ωB97X-D3(BJ) predicts that the gas-phase ligand exchange IrCl(CO)3 + Al(C2H5)3 → Ir(C2H5)(CO)3 + Al(C2H5)2Cl has a Ir-C distance (new bond in the first product) of 2.15 Å, a Ir-C Mayer bond order (new bond in the first product) of 0.77, a Hirshfeld charge on the Ir in the first product of -0.01 e, a Al-Cl distance (new bond in the second product) of 2.11 Å, a Al-Cl Mayer bond order (new bond in the second product) of 1.14 and a Hirshfeld charge on the Al in the second product of 0.56 e. ωB97X-D3(BJ) gives the gas-phase protolysis Ir(cod)Cp + HCl → Ir(cod)Cl + CpH (cod: 1,5-cyclooctadiene) a Ir-C distance (reacting bond in the first reactant) of 2.19 Å, a Ir-C Mayer bond order (reacting bond in the first reactant) of 1.99, a Hirshfeld charge on the Ir in the first reactant of 0.19 e, a H-Cl distance (reacting bond in the second reactant) of 1.28 Å and a H-Cl Mayer bond order (reacting bond in the second reactant) of 0.99.